{"formula": "intermetallic MgPdAuGa", "sg": "F4̄3m", "xc": "r2SCAN meta-GGA", "density of states at the Fermi level with spin-orbit coupling [per eV per atom]": 0.29}
{"formula": "ScSnTe₃ (scandium tin telluride)", "sg": "P2₁/m", "xc": "r²SCAN+rVV10", "density of states at the Fermi level with spin-orbit coupling [per eV per atom]": 0.40}
{"formula": "I", "sg": "Immm", "xc": "r²SCAN+rVV10", "density of states at the Fermi level with spin-orbit coupling [per eV per atom]": 0.53}
{"formula": "Sb8Se9", "sg": "R-3m", "xc": "r²SCAN+rVV10", "density of states at the Fermi level with spin-orbit coupling [per eV per atom]": 0.04}